At the r2SCAN level, beta-MoB2 (space group R-3m) shows a superconducting transition temperature for μ* = 0.10 of 1.5 K and a superconducting transition temperature for μ* = 0.16 of 0.21 K.

According to r2SCAN, Ba3BiO (space group Pm-3m) has a superconducting transition temperature for μ* = 0.10 of 0.44 K and a superconducting transition temperature for μ* = 0.16 of 0.00 K.

At the r2SCAN level, YRh2Ge2 (space group No. 139) shows a superconducting transition temperature for μ* = 0.10 of 0.94 K and a superconducting transition temperature for μ* = 0.16 of 0.15 K.

According to r2SCAN, BaAuAl2 (space group Cmcm) has a superconducting transition temperature for μ* = 0.10 of 0.61 K and a superconducting transition temperature for μ* = 0.16 of 0.00 K.